1. theta-alumina, Hf–vacancy defect pair (Hf_Al–V_Al), charge 0, spin 1, on the Al site with 4 O at a mean 1.77 Å and the Al site with 4 O at a mean 1.77 Å, about Cs symmetry, nucleus: Al with 4 O at 1.75 to 1.79 Å, 3.19 Å from the atom with the most spin, mean of 2 alike: DD-PBE0 on HSE06 geometries (remark: the ground state is unsure) e²qQ/h of ²⁷Al 5.58 MHz, site spin magnetisation (Voronoi-cell integration) -0.001 electrons
2. wurtzite aluminum nitride, Ni-for-Al substitution, charge -2, spin 1/2, about Cs symmetry, nucleus: Al with 4 N at 1.82 to 1.91 Å, 3.17 Å from the atom with the most spin: PBEsol on HSE06 geometries e²qQ/h of ²⁷Al -5.76 MHz, site spin magnetisation (Voronoi-cell integration) 0.002 electrons